DFT results

[r2SCAN ΔSCF on r2SCAN+rVV10 geometries] bare W(110), W atom (in F4W; bonded to 4 F, and to W of the surface) of the adsorbed product of the step WF5* → WF4* + F* (earlier: WF6 dissociates at its bond to F), coverage 0.88 per nm² (remark: not checked against measurements; the product may have lower forms; less sure for a transition metal in a compound): core-level W 4f7/2 binding-energy shift (relative to W bonded to 6 F in gaseous WF6, after adding the adsorbate-free surface's work function) = -8.04 eV, initial-state part of the W 4f7/2 shift (relative to W bonded to 6 F in gaseous WF6, after adding the adsorbate-free surface's work function) = -3.54 eV, final-state (screening) part of the W 4f7/2 shift (relative to W bonded to 6 F in gaseous WF6, after adding the adsorbate-free surface's work function) = -4.50 eV
[r2SCAN ΔSCF on r2SCAN+rVV10 geometries] hydroxylated wurtzite ZnO(10-10) with 3.0 terminal OH, 3.0 bridging OH and 3.0 H2O per nm², W atom (in F5W; bonded to 5 F, and to O of the surface) of the adsorbed product of the step O-H* + WF6 → O-WF5* + HF, coverage 0.75 per nm² (remark: not checked against measurements; the product may have lower forms; less sure, as electrons probably drifted into a level that the hole pulls down; less sure for a transition metal in a compound): core-level W 4f7/2 binding-energy shift (relative to W bonded to 6 F in gaseous WF6) = -3.73 eV, final-state (screening) part of the W 4f7/2 shift (relative to W bonded to 6 F in gaseous WF6) = -1.64 eV